Calculated properties

Compound & Symmetry & System & Functional & Result \\
\hline
AgAuTe & Cmcm, #63 & -3% uniaxial deformation along [001] & DFT (PBE) & energy difference ΔE with respect to the unstrained lattice 1.711 meV atom⁻¹; uniaxial stress (+ tensile, − compressive) -0.737 GPa \\
KBa$_{3}$V$_{4}$O$_{12}$ & Pmmm, #47 & - & PBE+U & largest single-site spin moment (m$_{max}$) 1.240 Bohr magnetons \\